{"compound": "monoclinic MgTi2O5", "space_group": "C2/c, No. 15", "system": "Bi_{Ti}, 1 out of 12", "method": "r2SCAN", "ΔE_sub [eV]": 8.1}
{"compound": "cubic Ni3Si", "space_group": "Pm-3m, No. 221", "system": "Cr_{Ni}, 1 out of 24", "method": "PBEsol", "ΔE_sub [eV]": 1.1}